| Compound | Symmetry | Case | Theory | Result |
|---|---|---|---|---|
| ZnIrPt₂ | Cmmm, no. 65 | - | HSE12s | minimum optical phonon frequency ω_min at the Γ point (imaginary modes negative) 66.75 1/cm |
| NbAlBa₂O₆ | Fm-3m, no. 225 | at 3 GPa | r2SCAN meta-GGA | minimum optical phonon frequency ω_min at the Γ point (imaginary modes negative) 143.4 1/cm; mean electronic dielectric constant ε∞ 4.538; orientationally averaged refractive index in the long-wavelength limit 2.130; birefringence n∥ − n⊥ relative to the optic axis 0.000 |
| Sn₃Ba₂O₈ | C2/m, no. 12 | +1.5% biaxial strain in the (001) plane, other dimensions held | SevenNet-l3i5 (machine-learned potential) | minimum optical phonon frequency ω_min at the Γ point (imaginary modes negative) 89.52 1/cm |
| Co₂CaSi₂ | I4/mmm, no. 139 | +3% uniaxial strain along [110] | DFT (PBEsol) | minimum optical phonon frequency ω_min at the Γ point (imaginary modes negative) 197.9 1/cm |
| MgCdSSe | R3m, no. 160 | +1.5% biaxial strain in the (0001) plane, other dimensions held | r2SCAN meta-GGA | minimum optical phonon frequency ω_min at the Γ point (imaginary modes negative) 33.22 1/cm; mean electronic dielectric constant ε∞ 4.927; orientationally averaged refractive index in the long-wavelength limit 2.220 |
| Zr₃HfBr₈ | R3m, no. 160 | - | HSE06+D3 | minimum optical phonon frequency ω_min at the Γ point (imaginary modes negative) 96.90 1/cm |
| Al₂CaGe₂ | P-3m1, no. 164 | on the lattice of YAl2Ge2 | r2SCAN meta-GGA | minimum optical phonon frequency ω_min at the Γ point (imaginary modes negative) 92.69 1/cm |
| Pt₃Ta₄ | P6/mmm, no. 191 | - | DFT (PBEsol) | minimum optical phonon frequency ω_min at the Γ point (imaginary modes negative) 62.36 1/cm; ρph(300 K) in the ab plane 46.25 μΩ-cm; phonon-induced electrical resistivity in the c direction at 300 K 20.24 μΩ-cm; λe-ph 0.602; electron mean free path at 300 K 3.821 nm |